{"formula": "Zr4CdAg", "sg": "P4/mmm", "xc": "rMS-RPBEl", "calculated band gap [eV]": 0.00}
{"formula": "In4LaCd", "sg": "No. 123", "xc": "PET-OMAD-S (machine-learned potential)", "lowest optical phonon at the zone centre (negative if imaginary) [cm⁻¹]": 39.91}
{"formula": "Mg2HgZn3Se6", "sg": "P3m1", "xc": "PBEsol", "formation energy [eV per atom]": -0.75}
{"formula": "MgZn3S2Se2", "sg": "P3m1", "xc": "PBEsol", "calculated smallest direct gap [eV]": 1.567}
{"formula": "WPt4Pd", "sg": "No. 47", "xc": "PBEsol", "volume [Å³ per atom]": 14.9}
{"formula": "TaN", "sg": "P-62m", "xc": "HSE06", "remark": "without LO-TO splitting", "highest zone-center phonon [cm⁻¹]": 713}
{"formula": "Zr2NbCN", "sg": "No. 5", "xc": "r2SCAN", "density [g/cm³]": 7.085, "mean distance to the nearest neighbour [Å]": 2.222, "lattice constant a [Å]": 9.731, "lattice constant b [Å]": 5.624, "lattice constant c [Å]": 6.147, "β of the conventional cell [°]": 122.9}
{"formula": "YTeH", "sg": "No. 187", "case": "-3.6% axial strain in the [0001] direction", "xc": "r2SCAN", "volume [Å³ per atom]": 19.2}